Calculated properties

* amorphous 1:1:4 indium-gallium-zinc oxide, hydroxyl's O at interstitial H (charge +1): r²SCAN with half a core hole (remark: such values missed their lab check; a learned potential made the glass; most sites include a lasting rearrangement of the glass) centroid of the O K-edge absorption (over 528 to 548 eV, with 1 eV broadening, calibrated to ZnO's measured peak, mean over the 6 sites where it's bonded to 1 In and 2 Zn) 540.18 eV, centroid of the O K-edge absorption (over 528 to 548 eV, with 1 eV broadening, calibrated to ZnO's measured peak, mean over the 5 sites where it's bonded to 3 Zn) 540.14 eV, shift of the onset of the O K-edge absorption (relative to the same atom without the defect, mean over 23 sites) 1.92 eV, shift of the onset of the O K-edge absorption (relative to the same atom without the defect, lowest of 23 sites) 1.35 eV, shift of the onset of the O K-edge absorption (relative to the same atom without the defect, highest of 23 sites) 2.61 eV, scatter (1σ) of the shift of the onset of the O K-edge absorption (over 23 sites) 0.27 eV